[r²SCAN+rVV10] ZrSiO4 in non-crystalline form, reaction Zr-O + NH3 → Zr-NH2 + H-O of one molecule with one Zr-O bond, at a 2.24 Å Zr–O bond taken as representative, attacked Zr coordinated to 6 O, leaving O to 1 Si and 2 Zr at angles of 106° and 129° to the bond, FS (remark: a learned potential made the glass; other bonds change too; the attacked bond doesn't fully break): Bader charge of the attacked Zr = 2.65 e, Bader charge of the leaving O = -1.50 e, Bader charge of the molecule's N = -1.50 e, Bader charge of the transferred H = 0.68 e